{"formula": "a Si dangling bond (backed by three O) with P in place of the Si near the interface of SiO2 on the polar faces of 4H-SiC", "case": "4.6 Å into the amorphous SiO2 from interface 1, the Si face, (0001), of 4H-SiC against SiO2", "xc": "DFT-HSE06", "remark": "one site in one model; one charge is only metastable; this method missed its lab check", "transition level above valence band of 4H-SiC (+1/0) [eV]": -0.22}